Calculated properties

| formula | symmetry | system | functional | remark | formation energy from the elements [eV per atom] |
|---|---|---|---|---|---|
| La2Ag4MgTl | P4/mmm | - | r2SCAN+rVV10 | doubtful: it includes the strain energy of another functional's geometry | -0.27 |
| HfGeSi2O8 | P3 | - | GGA-PBE | - | -2.61 |
| CuCoMnGe2 | Pmma | - | GGA-PBE | - | -0.14 |
| MoP | Fm-3m | - | GGA-PBEsol | - | -0.07 |
| Ru2Co2PdNi3 | Pmm2 | - | WC | - | 0.20 |
| SnGeS2 | Pmc21 | - | GGA-PBE | doubtful: it includes the strain energy of another functional's geometry | -0.36 |
| Hf4Ni3As8 | P-4m2 | - | GGA-PBE | - | -0.67 |
| WMoTe4 | - | 2D slab | GGA-PBEsol | - | -0.16 |
| Hg3S2Se | I-4m2 | - | DFT-LDA | - | -0.25 |
| LiCrPO4 | I-4 | - | GGA-PBEsol | - | -2.06 |
| Ti2NbMoAl12 | Pmmm | - | GGA-PBE | doubtful: it includes the strain energy of another functional's geometry | -0.39 |
| Mg3Hg3Se2Te4 | P3m1 | - | PBE+D3(BJ) | doubtful: it includes the strain energy of another functional's geometry | -0.50 |
| Zr2MoRu3Si3 | Amm2 | - | PET-OMAD-S (machine-learned potential) | - | -0.80 |
| ScGaAl2O6 | Cm | - | RPBE | doubtful: it includes the strain energy of another functional's geometry | -2.61 |
| PtSSe | P3m1 | - | SevenNet-l3i5 (machine-learned potential) | doubtful: it includes the strain energy of another functional's geometry | -0.32 |
| CoCu | P-6m2 | - | GGA-PBE | - | 0.15 |